DFT results

1. K2PtSe2 (No. 71), shear strain of +2.25% between the [100] and [010] directions: r²SCAN ΔE vs. the undeformed cell 0.865 meV per atom, shear stress 0.455 GPa
2. Cs2NaRhF6 (No. 225), +4.5% (001) biaxial strain: GGA-PBEsol softest optical mode frequency at q = 0 (negative if unstable) 59.94 cm-1, mean electronic dielectric constant ε∞ 2.543, directionally averaged long-wavelength refractive index 1.595, birefringence n∥ − n⊥ relative to the optic axis -0.007